DFT results

| Compound | Symmetry | Functional | Conduction-band effective mass [mₑ] |
|---|---|---|---|
| NaRbZnS2 (sodium rubidium zinc sulfide) | P3m1, No. 156 | BEEF-vdW | 0.21 |